[r2SCAN+U shifted to the HSE06 gap] MgGe4V8O16F8 (P1, triclinic): real part of the refractive index at 589 nm with the electric field 37° off the a axis = 1.82, 589 nm refractive index for polarization 45° off the c-axis = 2.17, refractive index at 589 nm for light polarized at 37° to b = 2.92
[r2SCAN+U shifted to the HSE06 gap] KMo3O6(PO4)2 (P21/m, monoclinic): refractive index along the b axis at 589 nm = 2.00, real part of the refractive index at 589 nm with the electric field 41° off the a axis = 2.03, 589 nm refractive index for polarization 20° off the c-axis = 2.36
[r2SCAN+U shifted to the HSE06 gap] MgNiPt2O6 (Cmmm, orthorhombic): refractive index at 589 nm for light polarized along a = 2.66, refractive index along the b axis at 589 nm = 2.76, n_c(589 nm) = 2.84
[r2SCAN+U+rVV10 shifted to the HSE06 gap] BaFe2Cl8 (C2/c, monoclinic): real part of the refractive index at 589 nm with the electric field 55° off the a axis = 1.80, 589 nm refractive index for polarization 12° off the c-axis = 1.83, refractive index along the b axis at 589 nm = 1.84
[r2SCAN shifted to the HSE06 gap] CaAg2P4O12 (P4/nbm, tetragonal): ordinary refractive index at 589 nm = 1.68, n_c(589 nm) = 1.70
[r2SCAN+rVV10 shifted to the HSE06 gap] Tl3PS4 (Pnma): refractive index at 589 nm for light polarized along a = 2.81, refractive index along the b axis at 589 nm = 2.82, n_c(589 nm) = 2.81
[r2SCAN+U shifted to the HSE06 gap] W4O4(PO4)5 (Cc, monoclinic): refractive index along the b axis at 589 nm = 1.92, real part of the refractive index at 589 nm with the electric field 7° off the a axis = 1.93, 589 nm index of refraction with vibration direction nearly normal to (001) = 1.99
[r2SCAN+rVV10 shifted to the HSE06 gap] C28H28Cu2I2N6S2 (P-1, triclinic): refractive index at 589 nm for light polarized at 49° to b = 1.71, real part of the refractive index at 589 nm with the electric field 44° off the a axis = 2.03, 589 nm refractive index for polarization 36° off the c-axis = 2.15
[r2SCAN+rVV10 shifted to the HSE06 gap] Rb3P11 (Pbcn): refractive index at 589 nm for light polarized along a = 2.41, refractive index along the b axis at 589 nm = 2.57, n_c(589 nm) = 2.60
[r2SCAN+rVV10 shifted to the HSE06 gap] C16H14N4S2 (Pc, monoclinic): refractive index along the b axis at 589 nm = 1.79, n(589 nm, E ⊥ ab) = 1.92, refractive index at 589 nm for light polarized along a = 1.95
[r2SCAN+rVV10 shifted to the HSE06 gap] Cs3Bi2UTe6 (C2/m, monoclinic): n(589 nm, E ⊥ ab) = 2.88, real part of the refractive index at 589 nm with the electric field 18° off the a axis = 3.05, refractive index at 589 nm for light polarized at 18° to b = 3.09
[r2SCAN+U shifted to the HSE06 gap] Li4Ni2OF7 (Cm): RI (589 nm, ⊥ bc plane) = 1.50, n_c(589 nm) = 1.54, refractive index along the b axis at 589 nm = 1.65
[r2SCAN+U shifted to the HSE06 gap] weberite-type Ag2MgCrF7 (Imma, orthorhombic): refractive index at 589 nm for light polarized along a = 1.60, refractive index along the b axis at 589 nm = 1.60, n_c(589 nm) = 1.61
[r2SCAN+rVV10 shifted to the HSE06 gap] NaTlRuBr6 (C2, monoclinic): real part of the refractive index at 589 nm with the electric field 38° off the a axis = 2.21, 589 nm refractive index for polarization 40° off the c-axis = 2.48, refractive index along the b axis at 589 nm = 2.90
[r2SCAN+rVV10 shifted to the HSE06 gap] Cs2PtCl4F2 (I4/mmm): ordinary refractive index at 589 nm = 1.91, n_c(589 nm) = 1.71
[r2SCAN+rVV10 shifted to the HSE06 gap] C9H5Cl2NO (P2/c, monoclinic): refractive index along the b axis at 589 nm = 1.75, 589 nm index of refraction with vibration direction nearly normal to (001) = 2.10, real part of the refractive index at 589 nm with the electric field 4° off the a axis = 2.18